DFT results

compound, symmetry, case, theory, remark, orientationally averaged effective hole mass (harmonic average) [m_0]
AgTaO3, R-3c, -, DFT (PBEsol), -, 1.678
monoclinic W4SeTe7, Pm, -, rev-vdW-DF2, doubtful, 1.452
rock-salt CaTe, Fm-3m, -, DFT (PBEsol), -, 0.308
MgCdSi2As2P2, C2, 1 + 1 superlattice, DFT (PBEsol), -, 0.269
monoclinic BiSbSe3, Cc, -, RPBE, -, 0.707
orthorhombic Cd3STe2, Imm2, -, DFT (PBEsol), -, 0.144
MgSiO3, C2/m, -, revPBE, doubtful, 8.486
trigonal WMoSeSTe2, P3m1, 2 + 2 superlattice, rev-vdW-DF2, doubtful: the gap is so narrow that the bands may be inverted, 1.233
trigonal HgZnSeS, P3m1, -, DFT (PBEsol), doubtful: the gap is so narrow that the bands may be inverted, 0.085
Cs2MgCdBr6, P-3m1, 1 + 1 superlattice, vdW-DF-cx, doubtful, 1.278
Ga3SbPAs, Pm, 2 + 2 superlattice, PBEsol+D3(BJ), doubtful, 0.304
rhombohedral Cu2TaNbO6, R-3, 1 + 1 superlattice, DFT (PBE), doubtful, 2.874
A-type scandium sesquioxide, -, -, RPBE+U, -, 0.845
trigonal Zn4TeSSe2, P3m1, 2 + 2 superlattice, DFT (r2SCAN), -, 0.324
trigonal PbHgSe2, P3m1, -, DFT (PBEsol), -, 0.513
SiSe2, I-42d, -, revPBE, doubtful, 0.882